Crystal & Space group & Case & Theory & Remark & Result & expt. \\
\hline
Hf$_4$CO & Pmmm & - & GGA-PBEsol & - & atomic volume 15 A^3/atom & - \\
Ti$_3$Cu$_4$ & I4/mmm & - & r²SCAN & - & lattice parameter along the a axis 3.115 Å; cell parameter along the c axis 19.84 Å; density 6.864 g cm⁻³; average nearest-neighbor distance 2.576 Å; smallest first-neighbour distance of copper 2.537 Å; maximum first-shell bond length around copper 3.115 Å & a = 3.12 Å (Ti3Cu4 type) \\
Zn$_2$HgTe$_3$ & P1 & uniaxial strain ∥ [001]: -2.4% & HSE & - & calculated direct band gap 0.777 eV; E(ε) − E(0) 3.035 meV/atom; uniaxial stress (+ tensile, − compressive) -1.437 GPa & - \\
Zr$_5$Ge$_3$ & P6$_3$/mcm & (0001)-plane biaxial strain: +1% & r²SCAN & - & atomic volume 20 A^3/atom & - \\
KMgBiCl$_6$ & P312 & under 3 GPa & DFT-LDA & - & atomic volume 25 A^3/atom & - \\
TiMoTaSe$_6$ & P3m1 & - & r²SCAN+rVV10 & - & ΔE$_f$ -0.9 eV per atom & - \\
Pt$_2$NiZn & I4/mmm & ferromagnetic order & r²SCAN & - & net spin moment 0.3 Bohr magnetons per atom & - \\
Mg$_2$YSbO$_6$ & R3 & - & DD-PBE0 & - & calculated direct band gap 6.330 eV & - \\
Sb$_4$N$_6$Se & Pnnm & - & LAK & - & electron band mass 0.30 m0 & - \\
Mo$_3$Hg & Pm-3n & - & HISS & - & atomic volume 16 A^3/atom & - \\
BeMg$_4$Se$_5$ & I-4 & - & r²SCAN & - & ΔE$_f$ -1.3 eV per atom & - \\
Y$_2$CuZn$_4$Ga$_3$ & P-4m2 & - & PET-OMat-S (machine-learned potential) & - & bulk modulus K 79 GPa & - \\
Zn5CrNi2O8 & P4/mmm & - & SevenNet-0 (machine-learned potential) & - & G$_{Hill}$ 43.80 GPa; aggregate Young's modulus Y (VRH) 120.7 GPa; elastic stiffness c11 247.0 GPa; elastic stiffness c12 174.0 GPa; elastic stiffness c13 131.2 GPa; elastic stiffness c33 170.0 GPa & - \\
rock-salt YSe & Fm-3m & at 3 GPa & GGA-PBEsol & without LO-TO splitting & highest optical phonon frequency at Γ 226 cm^-1 & - \\
CaAs$_4$ & P2$_1$/c & - & r²SCAN & - & electron band mass 0.51 m0 & - \\
Ta$_3$C$_4$ & Immm & - & DFT-LDA & doubtful: the cell's symmetry or starting geometry may have kept it from a lower structure & DOS within ~0.2 eV of E$_F$ 0.399 states/eV per atom & - \\
Zr$_4$RhCo & I422 & - & PET-OMat-S (machine-learned potential) & - & bulk modulus K 112 GPa & - \\
ordered In$_{0.5}$Al$_{0.5}$BP$_2$ & P3m1 & - & PET-MAD-S 1.6 (machine-learned potential) & without LO-TO splitting & highest optical phonon frequency at Γ 729 cm^-1 & - \\
Mn$_6$Co$_7$ & R-3m & - & MEAM (force field) & - & elastic stiffness c44 41.54 GPa; ν$_H$ 0.346; polycrystalline P-wave velocity 5.516 km/s; isotropic aggregate V$_S$ 2.676 km/s; elastic Debye temperature θ$_D$ 394.1 K & - \\
CdZnSe2 & Pmc21 & - & DFT-LDA & doubtful: it includes the strain energy of another functional's geometry & ΔE$_f$ -0.6 eV per atom & - \\
Hf$_5$Al$_4$ & P6$_3$/mcm & - & HSE & - & ΔE$_f$ -0.4 eV per atom & - \\
bromoform (CHBr$_3$) & P6$_3$ & under 3 GPa & HSE06+D3 & - & atomic volume 21 A^3/atom & - \\
KCaHf$_2$O$_6$ & Cmmm & - & GAM & - & atomic volume 14 A^3/atom & - \\
Fe3Co2Ni7 & C2 & +2% biaxial strain in the (001) plane & r²SCAN & - & net spin moment 1.5 Bohr magnetons per atom & - \\